Calculated properties

- calcium-doped wurtzite ZnO (8.33% of cation sites), (0001) film at +1% biaxial strain, one quasi-random Zn44Ca4O48 cell, single domain: DFT-LDA (remark: the same calculation in r2SCAN+rVV10 missed its lab check) piezoelectric modulus d33,f of a laterally clamped film along the surface normal 9.25 pm/V
- polar orthorhombic (Pca21) ZrO2 with Sr on 6.25% of the cation sites and compensating vacancies on 3.12% of the O sites, (111) film at 0% biaxial strain, one quasi-random Zr30Sr2O62 cell, single domain, axis 1 the long one and 3 along the polarization as counted from fluorite: r2SCAN meta-GGA (remark: not checked against measurements) piezoelectric modulus d33,f of a laterally clamped film along the surface normal -4.49 pm/V